Calculated properties

formula  space group  theory  energy of mixing from LaLuCo2Si2 and GdLuCo2Si2 in the Imma structure [meV/atom]  Poisson's ratio (Hill average)  longitudinal speed of sound in a polycrystal [km/s]  transverse speed of sound in a polycrystal [km/s]  elastic Debye temperature [K]
LaGdLu2Co4Si4  Imm2  DFT-r2SCAN  12.52  0.223  4.262  2.544  320.9